First-principles data

With rev-vdW-DF2, we obtain for trigonal W4SeTe7 (space group P3m1) (+2% biaxial strain in the (0001) plane) an average in-plane stress (σ_xx + σ_yy)/2 (tensile > 0) of 3.006 GPa.
With rev-vdW-DF2, we obtain for BiTaC2 (space group P3m1) (on the lattice of BiVC2) a N(E) within ~0.4 eV of E_F of 0.355 states/eV per atom.
With PBEsol, we obtain for cubic perovskite BaSnO3 (started as P4mm) a calculated band gap of 0.69 eV. As measured, BaSnO3 (Pm-3m) has a band gap of 3.0 eV (cubic perovskite, indirect, approximate).
Calculations on Cs6CoZnCl10 (space group I-42m) with PBEsol yield a cell volume per atom of 33.1 A^3/atom.
With PBE, we obtain for R-Nb2O5 (-1% uniaxial strain along [100]) a harmonic average of the effective mass of holes over crystal directions of 1.948 m0.
Calculations on orthorhombic SiWO4 (space group Cmmm) with PET-MAD-S 1.6 (machine-learned potential) yield a shear modulus (VRH average) of 188.3 GPa and a Young's modulus (Voigt–Reuss–Hill average) of 467.0 GPa.
With HSE06, we obtain for rhombohedral LaScCr2O6 (space group R3) (at 5 GPa) a calculated min. direct gap of 4.540 eV and a highest spin moment of any atom of 2.796 μB.
Calculations on Ti3Ta3C4Si2 (space group P3m1) with r²SCAN yield a calculated band gap of 0.00 eV.
Calculations on hexagonal Y3Ni7B2 (space group P63/mmc) with PBE yield a net magnetic moment μ of 0.00 μB/atom.
Calculations on monoclinic Mg2CdZnO4 (space group Pm) (+3.38% shear strain between [001] and [010]) with PBEsol (remark: doubtful) yield a harmonic average of the effective mass of holes over crystal directions of 0.731 m0.
Calculations on orthorhombic CaPrV2O6 (space group Pmn21) with PBE+U yield a lattice parameter a of 7.600 Å, a b of 5.663 Å and a c-axis length of 5.496 Å.
Calculations on trigonal In3P2As (space group P3m1) (P3m1 order with 33% unlike pairs) with GFN1-xTB (tight binding) yield a cell volume per atom of 27.1 A^3/atom.